{"formula": "TiVO4", "sg": "Cmmm", "xc": "DFT (PBE)", "density of states at the Fermi energy [states/eV per atom]": 0.476, "spin polarization ratio near the Fermi energy [%]": 100, "maximum local spin moment [μ_B]": 0.953}
{"formula": "Pb2ZrNbO6", "sg": "P4/mmm", "case": "at 9 GPa", "xc": "revTPSS", "density of states at the Fermi energy [states/eV per atom]": 0.377}
{"formula": "C1 Ge1 Si2", "sg": "R3m", "xc": "DFT-LDA", "density of states at the Fermi energy [states/eV per atom]": 0.193, "Fermi velocity averaged over the Fermi surface [10⁵ m/s]": 7.901}
{"formula": "Ag1 Au7", "sg": "Pmmm", "case": "+0.75% [001] uniaxial strain", "xc": "PBE+D3(BJ)+SOC", "density of states at the Fermi energy [states/eV per atom]": 0.322}
{"formula": "VN", "sg": "P4/nmm", "case": "at 2 GPa", "xc": "r2SCAN meta-GGA", "density of states at the Fermi energy [states/eV per atom]": 0.741, "Fermi velocity averaged over the Fermi surface [10⁵ m/s]": 4.595}
{"formula": "Re1 S2 Se2 W1", "sg": "P-6m2", "xc": "PBE+D3(BJ)", "density of states at the Fermi energy [states/eV per atom]": 0.406}
{"formula": "NiSi", "sg": "P63/mmc", "xc": "DFT (PBE)", "density of states at the Fermi energy [states/eV per atom]": 0.474, "Fermi velocity averaged over the Fermi surface [10⁵ m/s]": 6.949}
{"formula": "Ag3 Li1", "sg": "P63/mmc", "xc": "MS2", "density of states at the Fermi energy [states/eV per atom]": 0.312}
{"formula": "Ag1 La1 O2", "sg": "P-6m2", "case": "-4.5% biaxial strain parallel to (0001)", "xc": "DFT (PBEsol)", "density of states at the Fermi energy [states/eV per atom]": 0.025, "ΔE vs. the undeformed cell [meV per atom]": 48.50, "average of the two in-plane principal stresses (tension taken as positive) [GPa]": -11.00}
{"formula": "O6 Re1 W1", "case": "2D sheet", "xc": "DFT (PBE)", "density of states at the Fermi energy [states/eV per atom]": 0.231}
{"formula": "α-Sn", "case": "at 2 GPa", "xc": "r2SCAN meta-GGA", "density of states at the Fermi energy [states/eV per atom]": 0.005}
{"formula": "Nb1 Si6 Ta2", "sg": "C222", "case": "at 7.5 GPa", "xc": "r2SCAN meta-GGA", "density of states at the Fermi energy [states/eV per atom]": 0.323}
{"formula": "Mn2GaAlGe2", "sg": "P4mm", "case": "-1.6% biaxial strain in the (110) plane", "xc": "DFT (PBEsol)", "density of states at the Fermi energy [states/eV per atom]": 0.720, "spin polarization ratio near the Fermi energy [%]": -72.69, "maximum local spin moment [μ_B]": 1.641, "ΔE vs. the undeformed cell [meV per atom]": 7.309, "average of the two in-plane principal stresses (tension taken as positive) [GPa]": -4.708}
{"formula": "Al1 C1 Zn1", "sg": "F-43m", "xc": "DFT (PBE)", "density of states at the Fermi energy [states/eV per atom]": 0.543, "Fermi velocity averaged over the Fermi surface [10⁵ m/s]": 6.974}
{"formula": "ordered GaP0.5Sb0.5", "sg": "R-3m", "case": "constrained to the In2PSb lattice", "xc": "WC+SOC", "remark": "doubtful", "density of states at the Fermi energy [states/eV per atom]": 0.553, "Fermi velocity averaged over the Fermi surface [10⁵ m/s]": 9.279}
{"formula": "C1 V1", "sg": "P63/mmc", "case": "initial structure: wurtzite", "xc": "DFT-LDA", "density of states at the Fermi energy [states/eV per atom]": 0.684, "Fermi velocity averaged over the Fermi surface [10⁵ m/s]": 3.668, "relative energy (rocksalt phase = 0) [meV per atom]": 163.4}